According to r²SCAN+rVV10, the clean GaAs(110) surface with an adsorbed Mg_4 cluster (unreacted on the surface) (remark: this method missed its lab check; a larger cell may hold a lower, longer shape; the heaped form may be barely stable, or a saddle; the flat form isn't level) has an energy difference between heaped or upright and flat-lying structures (former minus latter) of 1.58 eV.